Computed values

crystal	space group	theory	remark	result
orthorhombic TiHfGe2	Amm2, No. 38	rev-vdW-DF2	-	DOS near EF (about ±0.2 eV) 0.445 states/eV per atom; average Fermi velocity 4.315 10⁵ m/s
AgAsO3	R3m	PBE	without LO-TO splitting	highest phonon wavenumber at q = 0 (without LO–TO splitting) 860 cm⁻¹